methylated a-SiO2 slab modeling SiOCH, bearing 2.8 Si-CH3 groups and 1.4 OH groups per nm², reaction [C2H3O2]* + MoO2Cl2 → Cl* + [C2H3O2]MoO2Cl at a full inhibitor layer of acetic acid (bound by AcOH + OH* → C2H3O2* + H2O; 0.7 per nm²), 10 Pa gas pressure, 1.45 nm² cell / transition-state theory on ωB97M-V//r2SCAN+rVV10 (remark: not checked against measurements; an unconfirmed saddle; one patch of a glass that a learned potential made; the slab may have a lower form; with estimated vibrations) / log10 of the site-normalized net reaction rate in s⁻¹ at 250 °C, with competing channels neglected: -8.3 / log10 of the site-normalized net reaction rate in s⁻¹ at 400 °C, with competing channels neglected: -6.4 / log10 of the site-normalized net reaction rate in s⁻¹ at 550 °C, with competing channels neglected: -5.2
TiN (100), bare, reaction [C4H9O3P]H* + MoOCl4 → [C4H9O3P]MoOCl3* + HCl at a full inhibitor layer of butylphosphonic acid (bound by BuPO3H2 → PC4H10O3* + ½ H2; 5.6 per nm²), 10 Pa gas pressure, 1.78 nm² cell / transition-state theory on r2SCAN+rVV10 (remark: not checked against measurements; each molecule is taken to wait as the bound ion; from a constrained structure, not a true saddle; its electronic state is in doubt; the adsorbed precursor is ionized, so this holds only at about one per cell; the final products' energy is unknown; with estimated vibrations) / log10 of the site-normalized net reaction rate in s⁻¹ at 250 °C, with competing channels neglected: -48.2 / log10 of the site-normalized net reaction rate in s⁻¹ at 400 °C, with competing channels neglected: -37.4 / log10 of the site-normalized net reaction rate in s⁻¹ at 550 °C, with competing channels neglected: -30.9